First-principles data

[HSEsol] titanium(IV) sulfide (TiS₂), 2D slab: ionisation energy = 6.19 eV
[PET-MAD-S 1.6 (machine-learned potential)] Cu2HgSnSSe3 (Cm), As substituting for Se (site 1 of 2), 1 in 12: ΔE_sub = 0.79 eV
[SevenNet-0 (machine-learned potential)] Fe₃Mn(0001) surface (#194), 3.9 Å thick: E_surf = 1.36 J/m^2
[HSE] AuZn5 (P-62m), (10-10) surface, 8.2 Å film (remark: doubtful: it includes the strain energy of another functional's geometry): E_surf = 0.94 J/m^2